DFT results

Task: estimate the r²SCAN+rVV10 shifted to the HSE06 gap result for C16H14N4O4 (No. 2).
Answer: refractive index at 589 nm for light polarized at 31° to a 1.94, index of refraction at 589 nm for light polarized 28° from the c-axis 2.25 and index of refraction at 47° to the b-axis for a wavelength of 589 nm 2.84

Q: What does r²SCAN shifted to the HSE06 gap give for PbMgNpO6 (P-31c)?
A: The ordinary refractive index at 589 nm is 2.32 and the n (E ∥ c, λ = 589 nm) is 2.23.

Task: estimate the r²SCAN shifted to the HSE06 gap result for LaOsO5 (C2/c).
Answer: n(589 nm) for E ⊥ bc 2.73, n (E ∥ c, λ = 589 nm) 4.14 and index of refraction along b at a wavelength of 589 nm 4.18

Q: What does r²SCAN shifted to the HSE06 gap give for Bi2InO4F (C2/m)?
A: The index of refraction at 589 nm approximately perpendicular to the bc-plane is 2.31, the index of refraction at 589 nm for light polarized 3° from the c-axis is 2.37 and the index of refraction along b at a wavelength of 589 nm is 2.38.

Q: What does r²SCAN shifted to the HSE06 gap give for SrCu4TiO17P4 (No. 90)?
A: The ordinary refractive index at 589 nm is 1.80 and the n (E ∥ c, λ = 589 nm) is 1.81.

Q: What does r²SCAN shifted to the HSE06 gap give for Zn3Mg3As4 (No. 8)?
A: The index of refraction along b at a wavelength of 589 nm is 3.84, the index of refraction at 589 nm for light polarized 3° from the c-axis is 3.88 and the index of refraction at 589 nm approximately perpendicular to the bc-plane is 4.10.

Task: estimate the r²SCAN+U shifted to the HSE06 gap result for vanadyl molybdate (No. 8).
Answer: index of refraction at 589 nm approximately perpendicular to the bc-plane 2.47, index of refraction along b at a wavelength of 589 nm 2.61 and index of refraction at 589 nm for light polarized 3° from the c-axis 3.09

Q: What does r²SCAN+rVV10 shifted to the HSE06 gap give for Na2In2Te3S (C2)?
A: The refractive index at 589 nm for light polarized at 12° to a is 2.64, the index of refraction along b at a wavelength of 589 nm is 2.65 and the index of refraction at 589 nm for light polarized 20° from the c-axis is 2.71.

Q: What does r²SCAN+rVV10 shifted to the HSE06 gap give for GaNaCs2Cl6 (No. 164)?
A: The ordinary refractive index at 589 nm is 1.73 and the n (E ∥ c, λ = 589 nm) is 1.72.

Q: What does r²SCAN+rVV10 shifted to the HSE06 gap give for Ce2OBr3 (No. 12)?
A: The index of refraction along b at a wavelength of 589 nm is 1.73, the index of refraction at 589 nm for light polarized 14° from the c-axis is 2.09 and the refractive index at 589 nm for light polarized at 14° to a is 2.21.

Task: estimate the r²SCAN+rVV10 shifted to the HSE06 gap result for PuNp2Na3Se6 (No. 12).
Answer: refractive index at 589 nm for light polarized at 5° to a 2.22, index of refraction along b at a wavelength of 589 nm 2.39 and refractive index (589 nm, nearly ⊥ ab plane) 2.41

Task: estimate the r²SCAN+rVV10 shifted to the HSE06 gap result for KGdTeSe (R3m).
Answer: ordinary refractive index at 589 nm 2.81 and n (E ∥ c, λ = 589 nm) 2.50

Q: What does r²SCAN shifted to the HSE06 gap give for Li3Pu2TiS6 (C2/m)?
A: The index of refraction at 589 nm for light polarized 17° from the c-axis is 2.55, the index of refraction at 30° to the b-axis for a wavelength of 589 nm is 3.46 and the refractive index at 589 nm for light polarized at 28° to a is 3.15.

Q: What does r²SCAN+rVV10 shifted to the HSE06 gap give for PtO2 (Cmce)?
A: The refractive index at 589 nm for light polarized along a is 2.99, the index of refraction along b at a wavelength of 589 nm is 2.93 and the n (E ∥ c, λ = 589 nm) is 2.25.

Q: What does r²SCAN+rVV10 shifted to the HSE06 gap give for neptunium tetrachloride (No. 141)?
A: The ordinary refractive index at 589 nm is 2.18 and the n (E ∥ c, λ = 589 nm) is 2.05.

Q: What does r²SCAN shifted to the HSE06 gap give for Nb2LiNaTe4 (No. 164)?
A: The ordinary refractive index at 589 nm is 4.38 and the n (E ∥ c, λ = 589 nm) is 3.25.

Task: estimate the r²SCAN shifted to the HSE06 gap result for K3NdP2O8 (No. 11).
Answer: refractive index at 589 nm for light polarized at 22° to a 1.65, index of refraction along b at a wavelength of 589 nm 1.66 and index of refraction at 589 nm for light polarized 23° from the c-axis 1.67

Task: estimate the r²SCAN shifted to the HSE06 gap result for CaZn2Ti8O19 (P1).
Answer: index of refraction at 589 nm for light polarized 27° from the c-axis 2.29, index of refraction at 39° to the b-axis for a wavelength of 589 nm 2.33 and refractive index at 589 nm for light polarized at 44° to a 2.34

Task: estimate the r²SCAN+rVV10 shifted to the HSE06 gap result for C4H11AuBIN2 (No. 2).
Answer: index of refraction at 16° to the b-axis for a wavelength of 589 nm 1.86, refractive index (589 nm, nearly ⊥ ab plane) 1.97 and refractive index at 589 nm for light polarized along a 2.26

Task: estimate the r²SCAN shifted to the HSE06 gap result for Os2SrRb2O7 (No. 139).
Answer: ordinary refractive index at 589 nm 3.11 and n (E ∥ c, λ = 589 nm) 2.62

Task: estimate the r²SCAN shifted to the HSE06 gap result for TiNaRb3O4 (No. 14).
Answer: index of refraction at 589 nm for light polarized 11° from the c-axis 1.73, index of refraction along b at a wavelength of 589 nm 1.73 and refractive index at 589 nm for light polarized at 33° to a 1.74

Task: estimate the r²SCAN+rVV10 shifted to the HSE06 gap result for Cs3PrHo2S6 (C2/m).
Answer: refractive index along c* at a wavelength of 589 nm 2.23, index of refraction along b at a wavelength of 589 nm 2.31 and refractive index at 589 nm for light polarized along a 2.31

Task: estimate the r²SCAN shifted to the HSE06 gap result for SnLaF7 (No. 14).
Answer: refractive index (589 nm, nearly ⊥ ab plane) 1.46, index of refraction along b at a wavelength of 589 nm 1.46 and refractive index at 589 nm for light polarized at 9° to a 1.47

Task: estimate the r²SCAN shifted to the HSE06 gap result for Rb3CaP2O8 (No. 12).
Answer: index of refraction at 589 nm for light polarized 47° from the c-axis 1.01, index of refraction along b at a wavelength of 589 nm 1.60 and refractive index at 589 nm for light polarized at 42° to a 1.68

Q: What does r²SCAN shifted to the HSE06 gap give for NaAlH4 (I41/a)?
A: The ordinary refractive index at 589 nm is 1.75 and the n (E ∥ c, λ = 589 nm) is 1.76.

Task: estimate the r²SCAN shifted to the HSE06 gap result for barium cyanamide (No. 167).
Answer: ordinary refractive index at 589 nm 1.75 and n (E ∥ c, λ = 589 nm) 2.09

Q: What does r²SCAN+rVV10 shifted to the HSE06 gap give for TiVSe2I2 (Imm2)?
A: The refractive index at 589 nm for light polarized along a is 3.58, the index of refraction along b at a wavelength of 589 nm is 3.17 and the n (E ∥ c, λ = 589 nm) is 3.05.

Task: estimate the r²SCAN+rVV10 shifted to the HSE06 gap result for Au2Rb6H3Br (No. 12).
Answer: index of refraction at 589 nm for light polarized 9° from the c-axis 2.04, index of refraction at 589 nm approximately perpendicular to the bc-plane 2.33 and index of refraction along b at a wavelength of 589 nm 3.64

Q: What does r²SCAN shifted to the HSE06 gap give for Cs2PaB2O6 (No. 166)?
A: The ordinary refractive index at 589 nm is 1.77 and the n (E ∥ c, λ = 589 nm) is 1.70.

Task: estimate the r²SCAN+rVV10 shifted to the HSE06 gap result for AgGeTe3 (Cc).
Answer: index of refraction at 589 nm for light polarized 34° from the c-axis 4.42, index of refraction along b at a wavelength of 589 nm 4.03 and refractive index at 589 nm for light polarized at 24° to a 4.26

Task: estimate the r²SCAN shifted to the HSE06 gap result for NaHg2IO6 (R-3).
Answer: ordinary refractive index at 589 nm 2.22 and n (E ∥ c, λ = 589 nm) 2.07

Task: estimate the r²SCAN shifted to the HSE06 gap result for RhIn3Li4O8 (No. 166).
Answer: ordinary refractive index at 589 nm 2.06 and n (E ∥ c, λ = 589 nm) 1.97